Computed values

Crystal  Symmetry  System  Functional  Remark  Result
zircon-type O4VYb  -  (110) facet, film 4.9 angstroms in thickness  r²SCAN  doubtful; 4f levels left out  ionization potential (IP) 8.0 eV
orthorhombic AsRhTi  Pnma, No. 62  zirconium at the titanium position (ZrTi), with 12.5% zirconium  r²SCAN  doubtful: the average over energy may be far from the value at the Fermi level itself, and can even change the other way  DOS near EF (about ±0.4 eV) 0.394 states/eV per atom